crystal	space group	system	theory	remark	result
GaAgAu₂Sc₄	R3̄m, No. 166	(112̄0) surface plane, 7.1 Å thin film	vdW-DF2	-	work function Φ 4.1 eV
TaHf₄N₄	I4/m, No. 87	(001) surface plane, 4.5 Å thin film	WC	-	work function Φ 2.4 eV
WZrN	P4/nmm, No. 129	F_N center, substitution level 1/8	HSE06	-	substitution energy 0.9 eV
IrTiGe	P6̄2c, No. 190	Sb_Ge center, substitution level 1/12	r²SCAN	-	substitution energy 0.6 eV
Zr13V2Ni12Al3	P1	close pair	HISS	doubtful: it includes the strain energy of another functional's geometry	pair interaction energy (negative = attractive) 0.850 eV
Zn₈CdMgTe₁₀	P1, No. 1	neutral Hᵢ center, 40-atom simulation cell, with respect to the elemental phases	r2SCAN+D3(BJ)-ATM	doubtful	defect formation energy 2.1 eV
Ca₄Zn₂N₂BiSb	Pm, No. 6	-	PBEsol	-	atomic volume 22 A^3/atom
Ir	-	(0001)-cut slab, roughly 13 angstroms thick	PBEsol	-	density of states within about 0.2 eV of the Fermi energy 1.214 states/eV per atom
LaRuSi2	P21/m	-	rev-vdW-DF2	-	density of states within about 0.2 eV of the Fermi energy 0.410 states/eV per atom
Ni₂Cu₂Ca₃As₄	P3̄m1, No. 164	Ti_Ca center (next to 6 As and 6 Cu), substitution level 1/9	r2SCAN+rVV10	doubtful: it includes the strain energy of another functional's geometry	substitution energy 2.1 eV
Sc₅SbTe₄	I4/m, No. 87	neutral Cᵢ center, 30-atom simulation cell, with respect to the elemental phases	PBEsol	-	defect formation energy 2.0 eV
ZnCuPdCa	R3m, No. 160	-	r2SCAN+D3(BJ)	-	density of states within about 0.2 eV of the Fermi energy 0.382 states/eV per atom; Fermi velocity averaged over the Fermi surface 8.150 10⁵ m/s
Sr₂SiO₄	Fddd, No. 70	(010) surface plane, 5.1 Å thin film	GW (G₀W₀@r2SCAN)	-	theoretical Eg (direct) 5.532 eV
SrLa2AlO	P2/m	B substituting for O, 1 in 6	PBEsol	-	density of states within about 0.4 eV of the Fermi energy 0.696 states/eV per atom
AlCo₂Mo	P4/mmm, No. 123	(110) surface plane, 9.5 Å thin film	LDA	doubtful: it includes the strain energy of another functional's geometry	surface energy 3.1 J m⁻²
CdCs₂AsH	P2₁/m, No. 11	(100) surface plane, 7.2 Å thin film	PET-OMat-S+D3(BJ) (machine-learned potential)	-	surface energy 0.2 J m⁻²